| crystal | case | method | result |
|---|---|---|---|
| first-order saddle point on the gas-phase protolysis pathway from HfCl$_3$I + HI to HfCl$_2$I$_2$ + HCl | via the spin-singlet route | ωB97X-D3(BJ) | Hf-Cl distance (breaking bond) 2.53 Å; Mayer bond order (MBO) of the Hf–Cl bond being broken 0.67; H-I distance (breaking bond) 1.83 Å; Mayer bond order (MBO) of the H–I bond being broken 0.54; forming Hf–I bond length 2.92 Å; Mayer bond order (MBO) of the Hf–I bond being formed 0.59 |
| reactant complex of the gas-phase reaction HfCl4 + Si(OH)3(Si(OH)3) → Hf(Si(OH)3)Cl3 + SiCl(OH)3 | singlet; second reactant: a molecular model of an oxygen vacancy, which is an Si-Si bond; surface modeled: silica | ωB97X-D3(BJ) | d(Hf–Cl) for the bond broken by the reaction 2.47 Å; Hf-Cl Mayer bond order (bond broken by the reaction) 0.73; scissile Si–Si bond distance 2.32 Å; Mayer bond order of the silicon–silicon bond that breaks during the reaction 0.89; Hf-Si bond distance (bond that forms during the reaction) 3.51 Å; Mayer bond order (MBO) of the Hf–Si bond created during the reaction 0.00 |